DFT results

- low-density a-InGaZnO$_4$ (ρ = 5.53 g/cm³), O atom (bonded to 1 In and 3 Zn; 2.75 Å from the defect) at an O vacancy holding two H (charge +2; as one H on metal and a hydroxyl; the missing O was bonded to 1 In, 1 Ga and 1 Zn; nearest metals Zn at 1.9 Å, In at 2.1 Å, Ga at 2.7 Å, Zn at 3.4 Å and Zn at 3.4 Å): r²SCAN (remark: not checked against measurements; a learned potential made the glass; without the cell's charged background, about 0.2 eV higher per unit of positive charge; with the core hole its sign may differ) initial-state chemical shift of the O 1s binding energy from its mean in the defect-free film 0.03 eV, change in the atom's initial-state O 1s binding energy on introducing the defect 0.07 eV